First-principles data

Formula  Space group  Functional  Result
intermetallic TaIr$_2$Zn  Pmmm, no. 47  DFT-r2SCAN  Ta 5d partial density of states at the Fermi level per eV per Ta atom 0.69; Ir 5d partial density of states at the Fermi level per eV per Ir atom 0.32; Zn 3d partial density of states at the Fermi level per eV per Zn atom 0.012
intermetallic Ba$_4$AuIn$_2$  I4/mmm, no. 139  DFT-r2SCAN  saturation magnetization 0.027 T; P(E$_F$) 2 %
intermetallic W$_4$Mo$_3$  C2/m, no. 12  DFT-r2SCAN  reflectance at 450 nm 55 %; reflectance at 550 nm 57 %; reflectance at 633 nm 57 %; reflectance at 650 nm 57 %
La2Fe2Ge2C  C2/m  DFT-r2SCAN  avg. spin mag. moment per Fe (own + induced) 2.06 μB
intermetallic CaNi$_2$RhGa$_4$  R$\bar{3}$m, no. 166  DFT-r2SCAN  magnitude of the Ni quadrupole coupling constant 2.88 MHz; highest NQR transition frequency for Ni 1.44 MHz; zz component of the Rh electric-field-gradient tensor in its principal axis system -1.60 ×10²¹ V/m²; Rh quadrupolar asymmetry parameter η$_Q$ 0.00
vanadium phosphide (V$_3$P$_2$)  P4/m, no. 83  DFT-r2SCAN  average Bader charge of V 0.99 e; average Bader charge of P -1.48 e
C$_{10}$H$_{20}$F$_2$N$_2$O$_2$Si$_2$  P2$_1$/c, no. 14  r2SCAN+rVV10 shifted to the HSE06 gap  n(0) 1.59; electronic dielectric constant 2.53; 589 nm refractive index 1.61; long-wavelength refractive-index anisotropy 0.094; double refraction for 589 nm light 0.103; Abbe number V$_d$ 53
intermetallic RuIr$_6$Ga  P4/mmm, no. 123  DFT-r2SCAN  Ru 4d partial density of states at the Fermi level per eV per Ru atom 0.72; Ir 5d partial density of states at the Fermi level per eV per Ir atom 0.57; Ga 4s partial density of states at the Fermi level per eV per Ga atom 0.013; Ga 4p partial density of states at the Fermi level per eV per Ga atom 0.096
molybdenum chromium silicide (MoCr$_2$Si$_6$)  C222, no. 21  DFT-r2SCAN  shear modulus G 168 GPa; E 399 GPa; Poisson coefficient 0.19; mass density 5.56 g cm⁻³; bulk modulus under hydrostatic loading 215 GPa; A^U 0.03
CaPd$_2$SiP  I4mm, no. 107  DFT-r2SCAN  shear modulus G 46.8 GPa; E 124 GPa; Poisson coefficient 0.33; mass density 6.13 g cm⁻³; bulk modulus under hydrostatic loading 120 GPa; A^U 0.59
LiCu3Ru2O6  C2/m  DFT-r2SCAN  computed smallest valence-to-conduction band separation at the same k-point 0.44 eV
intermetallic TiCoGa$_5$  P4/mmm, no. 123  DFT-r2SCAN  density of states at the Fermi level 0.35 per eV per atom
SrYScTe4  P2/m  r2SCAN+rVV10  hull distance 36 meV per atom; energy of cohesion 4.60 eV atom⁻¹; mass density 5.08 g cm⁻³; DFT+SOC formation energy -1.659 eV atom⁻¹
Cs3ZnSn4  Pmmn  DFT-r2SCAN  zz component of the Zn electric-field-gradient tensor in its principal axis system -6.64 ×10²¹ V/m²; Zn quadrupolar asymmetry parameter η$_Q$ 0.52; magnitude of the Zn quadrupole coupling constant 19.6 MHz; highest NQR transition frequency for Zn 5.60 MHz
Mg3IrAg2In3  P-62m  DFT-r2SCAN  DOS at E$_F$ with SOC 0.28 per eV per atom
strontium iron iridium arsenide (SrFeIrAs$_2$)  I$\bar{4}$m2, no. 119  DFT-r2SCAN  absolute value of the spin moment μ$_S$ at the Fe site (SOC included) 2.84 μB
Y3Au2In3  P-62m  DFT-r2SCAN  CIE L* 77; redness (a*) 9; yellowness (b*) 4; CIE 1976 a,b chroma 10
magnesium manganese sulfide (Mg$_3$MnS$_4$)  P$\bar{4}$3m, no. 215  DFT-r2SCAN  zz component of the Mg electric-field-gradient tensor in its principal axis system 0.038 ×10²¹ V/m²; Mg quadrupolar asymmetry parameter η$_Q$ 0.00; magnitude of the Mg quadrupole coupling constant 0.182 MHz; highest NQR transition frequency for Mg 0.055 MHz; zz component of the Mn electric-field-gradient tensor in its principal axis system 0.011 ×10²¹ V/m²; Mn quadrupolar asymmetry parameter η$_Q$ 0.00
Sr6YGa(BO3)6  R-3  DFT-r2SCAN  zz component of the Sr electric-field-gradient tensor in its principal axis system -5.39 ×10²¹ V/m²; Sr quadrupolar asymmetry parameter η$_Q$ 0.68; magnitude of the Sr quadrupole coupling constant 39.7 MHz; highest NQR transition frequency for Sr 6.37 MHz; zz component of the Y electric-field-gradient tensor in its principal axis system -4.04 ×10²¹ V/m²; Y quadrupolar asymmetry parameter η$_Q$ 0.00
C$_{11}$H$_{18}$F$_3$NO$_3$  P2$_1$/m, no. 11  r2SCAN+rVV10  hull distance 179 meV per atom; energy of cohesion 4.47 eV atom⁻¹; mass density 1.42 g cm⁻³
ZrGeTe3Se  Cmc21  DFT-r2SCAN  E$_g$ (r2SCAN, no SOC) 0.37 eV
intermetallic Hf$_4$MnIn  C2/c, no. 15  DFT-r2SCAN  magnetization M 0.00 μB/atom
lanthanum gold zinc germanide (La$_3$Au$_2$Zn$_2$Ge$_4$)  Immm, no. 71  DFT-r2SCAN  average Bader charge of La 1.59 e; average Bader charge of Au -1.16 e; average Bader charge of Zn 0.08 e; average Bader charge of Ge -0.65 e
C$_{15}$H$_{15}$MnN$_4$O$_5$  P$\bar{1}$, no. 2  DFT-HSE06  computed smallest valence-to-conduction band separation at the same k-point 4.70 eV; computed electronic band gap E$_g$ with SOC included 4.67 eV
intermetallic TiMo$_8$  C2/m, no. 12  DFT-r2SCAN  shortest Mo–Mo distance 2.71 Å; nearest-neighbour Ti–Mo distance 2.73 Å
RbLiCdS2  C2/m  r2SCAN+rVV10  atomic volume 25.5 Å3/atom
sodium strontium gold selenide (NaSrAuSe$_2$)  P2/c, no. 13  DFT-HSE06  computed band gap 2.97 eV
ScPt7Ge2  I4/mmm  DFT-r2SCAN  shear modulus G 68.8 GPa; E 186 GPa; Poisson coefficient 0.35; mass density 15.9 g cm⁻³; bulk modulus under hydrostatic loading 206 GPa; A^U 0.33
K$_2$Si$_2$O$_5$  Cc, no. 9  DFT-r2SCAN  average electron effective mass 0.52 mₑ
LaIrSiN  P4/nmm, no. 129  DFT-r2SCAN  visible light transmission (VLT) through a 10 nm film 52 %; spectral extent of optical hyperbolicity 0.00 eV; avg. Im ε$_{inter}$ for λ from 800 to 2500 nm 1.5
antiperovskite Sc$_3$InN  -  DFT-r2SCAN  zz component of the Sc electric-field-gradient tensor in its principal axis system -7.17 ×10²¹ V/m²; Sc quadrupolar asymmetry parameter η$_Q$ 0.00; magnitude of the Sc quadrupole coupling constant 38.1 MHz; highest NQR transition frequency for Sc 8.17 MHz; zz component of the In electric-field-gradient tensor in its principal axis system 0.00 ×10²¹ V/m²; zz component of the N electric-field-gradient tensor in its principal axis system 0.00 ×10²¹ V/m²
lanthanum ruthenium rhodium germanide (La$_2$Ru$_3$RhGe$_4$)  P$\bar{4}$m2, no. 115  DFT-r2SCAN  bulk elastic modulus 124 GPa